We ran PBEsol on a neutral Si-on-C antisite (Si_C) (site 2 of 5) in SnSi₄C₅ (No. 160) (40-atom cell, μ_i = μ_i(pure element)) and found that its defect formation energy is 4.17 eV.
When the Co₂NiSiGe (112̄0) surface (No. 156) (film thickness 7.6 Å) is calculated with rSCAN (remark: doubtful: it includes the strain energy of another functional's geometry), the surface energy is 1.87 J/m2.